DFT results

Fe5Co2Pd2Ni (space group P4/mmm); SevenNet-l3i5 (machine-learned potential); bulk modulus B: 142 GPa
Cr3TeSe8 (space group P-3m1); rev-vdW-DF2; bulk modulus B: 46 GPa
Pd2Cu7 (space group P-31m); GGA-PBEsol; bulk modulus B: 176 GPa
Sc4O5 (space group I4/m); MACE-MPA-0 (machine-learned potential); bulk modulus B: 122 GPa